Crystal, Symmetry, System, Functional, Remark, Volume [Å³ per atom]
Sr2RuFeO6, "C2/m, #12", -, PET-OMat-S (machine-learned potential), -, 12.4
InGaB2As4, "P1, #1", -, r2SCAN, -, 19.2
Pd2Pb, "P63/mmc, #194", (0001)-plane biaxial strain: +1%, r2SCAN, -, 18.3
Mg4CuGa, I422, at 4 GPa, r2SCAN, -, 17.7
Li4CoSn2S7, "C2, #5", -, MACE-MPA-0 (machine-learned potential), -, 21.8
PdLi8, "I4/mmm, #139", -, PET-OMat-S (machine-learned potential), -, 17.4
ScPd2Sb, "Fm-3m, #225", -, PBEsol+SOC, -, 17.3
HfCuGa2, "Cmcm, #63", at 4 gigapascals, PBEsol, -, 15.0
UCu2, Cmcm, -, HSE06, doubtful, 18.2
Ti2Ir3CuSi4, "P-4m2, #115", -, PBEsol, -, 14.5
C4H9PO4Se, "Pc, #7", -, r2SCAN+rVV10, -, 11.0
SrMoPO2, "P4/mmm, #123", at 4 gigapascals, PBEsol, -, 14.9